DFT results

## silicon, pair made of a tin substitutional and a fluorine interstitial defect (Sn_Si–F_i), charge 0, spin 1/2, about Cs symmetry, nucleus: Si with 3 Si at 2.33 to 2.34 Å and 1 Sn at 2.51 Å, 2.51 Å from the atom with the most spin, mean of 2 alike
PBEsol on HSE06 geometries results
remark: this charge is never the stable one; probably depends on the cell's size; the isotropic part lacks core polarization
²⁹Si isotropic hyperfine coupling constant: -26.4 MHz
²⁹Si anisotropic hyperfine parameter b (with A∥ = a + 2b): -2.44 MHz

## β-silicon nitride, pair made of aluminum substituting for silicon and carbon substituting for silicon (AlSi–CSi), charge 0, spin 1/2, about C1 symmetry, nucleus: Si with 4 N at 1.71 to 1.75 Å, 3.32 Å from the atom with the most spin
DD-PBE0 on HSE06 geometries results
remark: the isotropic part lacks core polarization
²⁹Si isotropic hyperfine coupling constant: 5.90 MHz
²⁹Si anisotropic hyperfine parameter b (with A∥ = a + 2b): -0.64 MHz

## α-quartz SiO2 (P3221), vacancy of O next to a vacancy of O, charge +1, spin 1/2, about C1 symmetry, nucleus: Si with 3 O at 1.62 to 1.64 Å and 1 Si at 2.41 Å, 2.41 Å from the atom with the most spin
HSE06 results
remark: this charge is never the stable one; the isotropic part lacks core polarization
²⁹Si isotropic hyperfine coupling constant: -286 MHz
²⁹Si anisotropic hyperfine parameter b (with A∥ = a + 2b): -13.7 MHz

## β-silicon carbide, native silicon interstitial (Si_i), 3C polytype, charge +1, spin 1/2, about Cs symmetry, nucleus: Si with 4 C at 1.80 to 1.93 Å and 1 Si at 2.32 Å, 2.32 Å from the atom with the most spin
DD-PBE0 on HSE06 geometries results
remark: this charge is never the stable one; the state is in doubt; the isotropic part lacks core polarization
²⁹Si isotropic hyperfine coupling constant: -40.8 MHz
²⁹Si anisotropic hyperfine parameter b (with A∥ = a + 2b): -0.26 MHz

## orthorhombic disilicon dinitride oxide (Cmc21), pair made of phosphorus substituting for silicon and a hydrogen interstitial defect (P_Si–H_i), charge -1, spin 1/2, about C1 symmetry, nucleus: Si with 1 O at 1.64 Å and 3 N at 1.70 to 1.72 Å, 2.73 Å from the atom with the most spin
DD-PBE0 on HSE06 geometries results
remark: this charge is never the stable one; the isotropic part lacks core polarization
²⁹Si isotropic hyperfine coupling constant: -20.1 MHz
²⁹Si anisotropic hyperfine parameter b (with A∥ = a + 2b): -1.72 MHz

## zinc-blende SiGe (F-43m), interstitial C, an ordered alloy, charge +1, spin 1/2, about C2v symmetry, nucleus: Si with 4 Ge at 2.39 to 2.40 Å, 9.17 Å from the atom with the most spin, mean of 4 alike
PBEsol on HSE06 geometries results
remark: sensitive to the k-mesh; the isotropic part lacks core polarization
²⁹Si isotropic hyperfine coupling constant: -2.75 MHz
²⁹Si anisotropic hyperfine parameter b (with A∥ = a + 2b): -0.45 MHz